{"compound": "In-Zn-O in the amorphous phase (In:Zn at. ratio 5:1)", "system": "O atom (bonded to 4 In; 3.97 Å from the defect) at interstitial H (charge -1; as a hydroxyl; nearest metals Zn at 2.5 Å, In at 2.7 Å, In at 2.9 Å, In at 2.9 Å and In at 3.1 Å)", "method": "HSE06 on r²SCAN geometries", "remark": "such values missed their lab check; a learned potential made the glass; it may ionize in a larger cell; metals trap two of the electrons, and in HSE06 such forms are almost never as stable as charge +1; includes a lasting rearrangement of the glass", "¹⁷O quadrupole coupling C_Q (eQV_zz/h) [MHz]": 3.13}
{"compound": "hafnium zirconate", "space_group": "Pc", "system": "La_Hf-Mg_Hf, polar orthorhombic phase, Hf and Zr in alternate (001) planes, charge 0, spin 1/2, about C1 symmetry, nucleus: Zr with 7 O at 2.04 to 2.30 Å, 2.1 Å from the atom with the most spin", "method": "DD-PBE0 on HSE06 geometries", "remark": "a lower, rearranged state exists", "quadrupolar coupling constant of ⁹¹Zr [MHz]": -51.5, "integrated spin magnetization in the atom's Voronoi volume [electrons]": -0.007}
{"compound": "rutile stannic oxide", "system": "Mn_Sn defect, neutral, 3 unpaired electrons, 1e20 defects/cm³, 300 K, relaxation-time approximation", "method": "r²SCAN + T-matrix and Boltzmann transport", "remark": "this method missed its lab check; leaves out scattering by the defect's spin or reorientation", "frequency below which phonons contribute 50% of κL [THz]": 2.8, "phonon mean free path (MFP) at which cumulative κ reaches 50% of the total [nm]": 86}
{"compound": "Fd-3m Si_(1−x)Mg_x with x = 0.781% (3.9×10²⁰ substitutional Mg atoms per cm³)", "system": "periodic array of neutral dopants, at the undoped r2SCAN lattice, no spin-orbit coupling", "method": "TASK on r²SCAN geometries", "remark": "not checked against measurements; its carriers are neither clearly free nor bound; the valence band edge is ill-defined", "energy of the lowest minority-spin VBM-derived level relative to the undoped VBM [eV]": -0.204, "spectral weight of the lowest-lying minority-spin level derived from the valence-band edge [%]": 59, "energy shift on doping of the second-lowest component of the split valence band maximum in the minority-spin channel [eV]": 0.449, "minority-spin spectral weight carried by the second-lowest level arising from the splitting of the valence band maximum (VBM) [%]": 39}
{"compound": "one adsorbed Ti atom on a (111)-oriented Rh substrate compressed by 3% along both in-plane directions", "method": "transition-state theory on RPBE with PBEsol's prefactor", "remark": "not checked against measurements", "hopping rate per path in the easiest direction at 25 °C [s⁻¹]": 2.1e+08, "hopping rate per path in the easiest direction at 100 °C [s⁻¹]": 1.4e+09, "hopping rate per path in the easiest direction at 250 °C [s⁻¹]": 1.3e+10, "hopping rate per path in the easiest direction at 400 °C [s⁻¹]": 4.2e+10}
{"compound": "(Zn, Zr)-codoped w-AlN with Zn on 8.33% and Zr on 8.33% of cation sites", "system": "(0001) film at -2% biaxial strain, one quasi-random Al40Zn4Zr4N48 cell, uniform polarization reversal through the layered hexagonal structure", "method": "r2SCAN", "remark": "not checked against measurements", "ferroelectric switching barrier [meV per formula unit]": 504.8, "E_reversed − E_initial (dopants fixed in place) [meV per formula unit]": 4.0, "half the switched polarization along c [μC/cm2]": 135.5}
{"compound": "wurtzite aluminium nitride", "space_group": "P63mc", "system": "Ca_Al-Ca_Al, charge -1, spin 1/2, about Cs symmetry, nucleus: Al with 4 N at 1.84 to 1.91 Å, 2.99 Å from the atom with the most spin", "method": "r²SCAN on HSE06 geometries", "e²qQ/h of ²⁷Al [MHz]": -3.91, "integrated spin magnetization in the atom's Voronoi volume [electrons]": -0.002}
{"compound": "AlSb", "space_group": "F-43m", "system": "Re on Al's site", "method": "HSE06", "emission FWHM at room temperature for hole capture in charge state -1 [eV]": 0.24}
{"compound": "intermediate in the aqueous cleavage of the Si-O bond of Si(OH)3-OH by F⁻", "system": "2 further explicit waters, etchant at 1 mol/L, associative path; at this point: adduct", "method": "ωB97M-V/SMD//B3LYP-D4", "WBI of the Si–O bond to the leaving group": 0.56, "IAO charge on the central Si atom [e]": 1.91, "IAO partial charge of the leaving oxygen atom [e]": -0.91, "WBI of the newly formed Si–F bond": 0.46}
{"compound": "gaseous RhCp(vtms)(CO)", "system": "name: carbonyl(cyclopentadienyl)(vinyltrimethylsilane)rhodium", "method": "ωB97X-D3(BJ)", "vibrational zero-point energy [eV]": 6.831}
{"compound": "oxygen vacancy with 2 incorporated hydrogen atoms near the interface of amorphous HfO2 on amorphous SiO2", "system": "5.5 Å into the amorphous HfO2 from interface 1", "method": "HISS", "remark": "one site in one model; the same calculation in HSE06 missed its lab check", "defect level (+2/0) above EV of a-HfO2 [eV]": 4.26}
{"compound": "clean, distorted cubic TaN(100) surface", "system": "Cl atom (in Cl2In; bonded to In, and to Ta of the surface; one of 2 alike) of reacted InCl3 (split into Cl2In (on Ta) and Cl (on Ta)), coverage 0.65 per nm²", "method": "PBEsol ΔSCF on r²SCAN+rVV10 geometries", "remark": "its lab check passed, but had no case like this; the thin slab distorts; the surface is metastable, as it has a lower form; the slab is probably too thin, so it may be 0.4 eV off; other products may be lower", "Cl 2p3/2 core-level binding energy (CLBE, Fermi-level reference, aligned to one measured peak) [eV]": 198.73}
{"compound": "homogeneous gas reaction in which SiHCl(CH2CH3)2 and Zn(C2H5)2 swap ligands to yield SiH(CH2CH3)3 and Zn(C2H5)Cl", "method": "transition-state theory with Eckart tunneling on ωB97M-V//ωB97X-D3(BJ)", "remark": "not checked against measurements", "log10 of the fraction of collisions leading to reaction at 100 °C (high-pressure limit)": -21.3, "log10 of the fraction of collisions leading to reaction at 200 °C (high-pressure limit)": -18.3, "log10 of the fraction of collisions leading to reaction at 300 °C (high-pressure limit)": -16.4, "log10 of the fraction of collisions leading to reaction at 400 °C (high-pressure limit)": -15.0}
{"compound": "V_Ga near the interface of SiO2 on polar GaN surfaces", "system": "3.9 Å into the GaN from interface 2, the N face, (000-1), of GaN against SiO2, at a site bonded to 4 N", "method": "HISS", "remark": "one site in one model; the defect moves or rebonds away from this site; not converged with the cell's size; the same calculation in HSE06 missed its lab check", "effective electron correlation energy, U_eff, of the defect in charge state +1 [eV]": -1.61}
{"compound": "amorphous SiBCN with 8% H (modelled as Si28B24N54C8H10)", "system": "reaction B-N + HBr → B-Br + H-N of one molecule with one B-N bond, at one 1.47 Å bond picked for a low product, with the attacked B bonded to 3 N, and the leaving N to 3 B at angles of 96° and 118° to the bond", "method": "r²SCAN+rVV10", "remark": "the glass is a bond-switching model; this glass's gap and easiest reactions may be those of defects", "zero-point correction ΔE_ZPE for the intact molecule adjacent to the bond before reaction (vs. isolated molecule and pristine glass) [eV]": 0.04}
{"compound": "reaction MoH2Cp2* → MoH2(cyclo[CCHCHCHCH])(Cp)* + H* on Si-terminated tetragonal MoSi2(112) precovered with 19.4 Mo per nm²", "system": "1.65 nm² cell", "method": "harmonic transition-state theory on r²SCAN+rVV10//rev-vdW-DF2", "remark": "the same calculation in rev-vdW-DF2 missed its lab check on clean surfaces' barriers; may be too fast, as any rise to the separated fragments isn't counted", "log10 of the reaction probability per gas-surface collision at 300 °C": 0.0}
{"compound": "orthorhombic Hf0.5Zr0.5O2(100)/amorphous SiO2 stack", "system": "O atom (bonded to 1 Si at 1.62 Å, 1 Hf at 2.14 Å and 1 Zr at 2.22 Å; 2.6 Å from the defect's centre; at the interface) at an O vacancy with added N (charge -1; 0.3 Å into the orthorhombic Hf0.5Zr0.5O2 from the interface) in a stack", "method": "HSE06 ΔSCF", "remark": "atoms' shifts narrowly missed their lab check; one small model of the interface; the alloy is an ordered stand-in", "O 1s binding energy shift with respect to the same atom without the defect [eV]": -0.34}
{"compound": "F/4H-SiC(11-20) at 22.4 F per nm², starting from the bare surface", "system": "1.07 nm² cell", "method": "r²SCAN+rVV10", "remark": "a rebuilt layer, which a real surface needn't reach; this method missed its lab check on level shifts", "shift of the vacuum level from the unmodified surface, relative to the potential deep in the slab [eV]": 1.56}
{"compound": "ZrAl", "space_group": "Cmcm", "system": "Cl at a vacancy of Al near Al on Zr's site", "method": "r2SCAN", "remark": "may depend on the cell's size", "distance of the Cl defect from the nearest ideal Al lattice position [Å]": 0.75}
{"compound": "the aqueous cleavage of the Ge-Ge bond of GeH2(GeH3)-GeH3 (a cluster model of germanium) by HF2⁻", "system": "4 further explicit waters, etchant at 1 mol/L, direct path with no adduct", "method": "PBE0-D3(BJ)/SMD//B3LYP-D4", "remark": "this method missed its lab check; the change with temperature is unreliable; rough, as its top isn't a saddle; ωB97M-V's barriers for Ge and SiGe are far above those from measured etch rates", "log₁₀(k_TST/s⁻¹) per bond (80 °C, [etchant] = 1 M)": -10.3}
{"compound": "C DB (three Si back bonds) with the DB atom replaced by Sb near the interface of SiO2 on the (0001) and (000-1) faces of 4H-SiC", "system": "1.0 Å into the 4H-SiC from interface 2, the C face, (000-1), of 4H-SiC against SiO2", "method": "TASK", "remark": "one site in one model; its depth differs with its charge; the same calculation in HSE06 missed its lab check", "Et − Ev (+1/0), 4H-SiC [eV]": 0.30}
{"compound": "bare Ti(0001) slab", "system": "surface Ti atom (bonded to H and 9 Ti; level with the adsorbate-free surface's top heavy atom; one of 2 alike) beside reacted EtSH (split into C2H5S (on Ti) and H (on Ti)), coverage 0.84 per nm²", "method": "r²SCAN+rVV10", "remark": "other products may be lower", "d(Ti–H) [Å]": 1.95, "smallest bond length d(Ti–Ti) [Å]": 2.75, "max. Ti-Ti bond distance [Å]": 2.97}
{"compound": "rhombohedral barium titanium oxide", "space_group": "R3m", "system": "Be_Ba defect", "method": "r2SCAN", "Q_Bader(Be), q = +2 [e]": 1.75, "Q_Bader(Be), q = 0 [e]": 1.75}
{"compound": "β-Si3N4(0001) surface with 6.0 F atoms and 6.0 NH groups per nm²", "system": "etch step H(g) → H (on the site's own Si), with the surface's N-Si parted (the first reaction of H• near the Si-N back bond (to *NH) of (*N)2(*NH)SiF), 1.50 nm² cell", "method": "HSE06-D3(BJ)//r²SCAN+rVV10", "remark": "one edge is a state of the slab's back", "calculated Eg of the thin slab before reaction, surface states included [eV]": 5.01, "pre-reaction highest occupied energy level of the slab with respect to vacuum [eV]": -6.91, "vacuum-aligned LUMO level of the starting slab [eV]": -1.90, "calculated post-reaction thin-slab bandgap (products adsorbed, surface states included) [eV]": 1.91}
{"compound": "dissociation of adsorbed SiCl4 into adsorbed SiCl3 and adsorbed Cl on the Si-terminated (111) surface of NiSi2 precovered with 5.2 Cl per nm²", "system": "1.15 nm² cell", "method": "harmonic transition-state theory on RPBE//rev-vdW-DF2", "300 °C reverse rate constant per site at unit coverages, log10(k/s⁻¹)": 1.2, "base-10 logarithm of the reaction probability per incident gas molecule at 300 °C, if not blocked by the layer": -20.3}
{"compound": "In-Ga-O in the amorphous phase (In:Ga at. ratio 1:5)", "system": "O atom (neighbours Ga at 1.85 Å (which has 4 O), Ga at 1.89 Å (4 O), In at 2.13 Å (5 O); 2.38 Å from the defect) at an O vacancy (charge +2; the missing O was bonded to 1 In and 2 Ga; nearest metals Ga at 1.9 Å, In at 2.2 Å, Ga at 2.3 Å, Ga at 3.2 Å and Ga at 3.3 Å)", "method": "LAK with a full core hole on r²SCAN geometries", "remark": "such values missed their lab check; a learned potential made the glass", "change in oxygen K-edge X-ray absorption onset energy from that of the same atom without the defect [eV]": 0.04, "O K-edge NEXAFS centroid shift referenced to the same atom without the defect [eV]": -0.47}
{"compound": "amorphous In-Ga-Zn-O (In:Ga:Zn = 2:1:1)", "system": "Ga atom (bonded to 4 O; 2.72 Å from the defect) at an O vacancy (charge +2; the missing O was bonded to 2 Ga and 1 Zn; nearest metals Ga at 1.8 Å, Zn at 1.9 Å, Ga at 2.7 Å, Ga at 2.7 Å and Ga at 3.4 Å)", "method": "r2SCAN", "remark": "not checked against measurements; a learned potential made the glass; without the cell's charged background, about 0.2 eV higher per unit of positive charge; with the core hole its sign may differ", "Ga 1s XPS binding energy shift (initial-state approximation) referenced to the mean of all Ga sites in the defect-free film [eV]": 0.63, "initial-state chemical shift of the Ga 1s XPS binding energy from the same atom's defect-free value [eV]": 0.34}
{"compound": "added Mo atom in a-Ga2O3", "system": "charge +5, Fermi level at mid-gap, mean over cells' lowest sites", "method": "DD-PBE0 on r²SCAN geometries", "remark": "not checked against measurements; a learned potential made the glass; charge or spin leaves the guest in some cells; an electronic state is unsure; this method may prefer other sites", "solution energy relative to a free Mo atom [eV]": -8.90}
{"compound": "hydroxylated m-HfO2(-111) with 2.3 terminal and 2.3 bridging OH groups per nm²", "system": "band of the bend of OH bonded to two Hf (the 2nd highest in wavenumber of 4 such; one mode per cell) at the reacting site after the step O-HfCl3* + H2O → O-HfCl2(OH)* + HCl (earlier: HfCl4 binds at O-H and loses Cl as HCl), 1.3 nm² cell", "method": "PBEsol", "remark": "not checked against measurements; the product may have lower forms", "infrared band strength per cell for out-of-plane polarisation [km/mol]": 78}
{"compound": "rutile TiO2 with 2 Ti replaced by Sc and 1 by Mo in a supercell of 16 formula units", "system": "lowest arrangement found, stress-free, space group Cm, the ideal rutile cell's axes a ≤ b, single domain at 0 K and fixed strain", "method": "PBEsol", "remark": "the same calculation in r2SCAN+rVV10 missed its lab check; the rutile cell can't hold a distortion that may lower it; functionals give different space groups; the cell is polar, so this may be a frozen ferroelectric's response; undoped rutile TiO2 comes out much too soft", "dielectric constant along c between fields of ±1 MV/cm": 326, "field-induced polarization at 1 MV/cm along the c axis [μC/cm2]": 28.77, "volumetric capacitive energy density at 1 MV cm⁻¹ along c [J/cm³]": 8.09}
{"compound": "perovskite BaTiO3:Zn (1 Zn_Ba per 8 f.u.)", "system": "stress-free, space group P4mm, pseudocubic axes a ≤ b ≤ c", "method": "PBEsol on r²SCAN+rVV10 geometries", "remark": "not checked against measurements", "a-axis Born effective charge averaged over the Ba atoms [e]": 2.74, "mean Born effective charge Z*bb of Ba [e]": 2.74, "average c-axis Born charge of barium [e]": 2.89, "a-axis Born effective charge averaged over the Zn atoms [e]": 2.52, "mean Born effective charge Z*bb of Zn [e]": 2.52, "average c-axis Born charge of zinc [e]": 1.74}
{"compound": "pristine RuAl(110)", "system": "ordered monolayer of the alcohol C10H5F17O (R-OH → RO* + ½ H2, R = 1H,1H,2H,2H-perfluorodecyl), 2.66 molecules per nm², 1 per cell", "method": "rev-vdW-DF2", "remark": "this kind of calculation missed its lab check; r2SCAN+rVV10's magnetism here may be an artefact; such tilts were far too large", "off-normal tilt of the molecular chains [°]": 49}